DFT results

When PuFeAl4 intermetallic (Pmma) is calculated with r2SCAN, the magnetic moment is 0.00 μB/atom.
We ran r2SCAN on ZnGaON (Pmc21) and found that its magnetic moment is 0.00 μB/atom.
When CuMnGaS3 (C2221) is calculated with r2SCAN+rVV10, the magnetic moment is 0.00 μB/atom.
When GeAs2Se4 (Cm) is calculated with rev-vdW-DF2, the magnetic moment is 0.00 μB/atom.
When the sodium barium tantalum oxide NaBa3TaO6 (R-3c) is calculated with HSE06, the magnetic moment is 0.00 μB/atom.
We ran r2SCAN on Zr3Te2S4 (P3m1) and found that its magnetic moment is 0.00 μB/atom.
When Sn8Ge7VF48 (Fmmm) is calculated with r2SCAN0 (remark: the magnetic order is undecided), the magnetic moment is 0.02 μB/atom.
We ran r2SCAN+rVV10 on PuNi2Ga intermetallic (P63/mmc) and found that its magnetic moment is 0.00 μB/atom.